Calculated properties

monoclinic PbCd2ZnSe4 in Pm, +2.4% biaxial strain in the (001) plane; PBEsol; lowest zone-center optical phonon frequency (negative if imaginary): 20.04 1/cm
tetragonal Sc2FeCuCo4C2 in I4/mmm, at 8 GPa; HSE06; lowest zone-center optical phonon frequency (negative if imaginary): 88.49 1/cm